Calculated properties

r2SCAN ΔSCF on r2SCAN+rVV10 geometries predicts that a surface Ga atom (bonded to 4 O, and to Cl of the adsorbate; 2.1 Å below the adsorbate-free surface's top heavy atom) beside intact adsorbed HfCl4 on bare amorphous InGaZnO4 (coverage 0.86 per nm²) (remark: its lab check passed, but had no case like this; one small patch, and a learned potential made the glass; its calibration, in a metal, may not carry over) has a binding energy E_b of the gallium 2p3/2 level with respect to the vacuum level of the surface without adsorbates (calibrated to one measured line) of 1123.59 eV.